We ran DFT-HSE06 on the point defect Cᵢ× in Y-Pd-Al compound Y₅PdAl₄ (P4/mmm, No. 123) (40-atom cell, chemical potentials of the pure elements) (remark: doubtful: it includes the strain energy of another functional's geometry) and found that its ΔEf is -0.4 eV.